Calculated properties

formula & case & functional & remark & gallium-71 quadrupolar coupling C_Q [MHz] & EFG asymmetry parameter η \\
\hline
amorphous In-Ga-Zn oxide (In:Ga:Zn = 1:1:2) & Ga atom (bonded to 4 O; 3.46 Å from the defect) at an O vacancy (charge +2; the missing O was bonded to 2 Ga and 1 Zn; nearest metals Ga at 2.1 Å, Zn at 2.4 Å, Zn at 3.1 Å, Ga at 3.2 Å and Zn at 3.5 Å) & r²SCAN & such values missed their lab check; a learned potential made the glass & -4.0 & 0.29 \\